Ni3Cu3Pt2 (#69) by DFT (PBEsol) → formation energy referenced to the Pm-3m phases of PtNi3 and PtCu3 41.25 meV per atom, Hill-averaged Poisson ratio 0.337, longitudinal sound speed in the polycrystalline material 4.979 km/s, polycrystalline transverse sound velocity 2.471 km/s, Debye temperature derived from elastic moduli 361.1 K
Ni2CuPt (#123) by WC (remark: doubtful: it includes the strain energy of another functional's geometry) → formation energy referenced to the Pm-3m phases of PtNi3 and PtCu3 34.39 meV per atom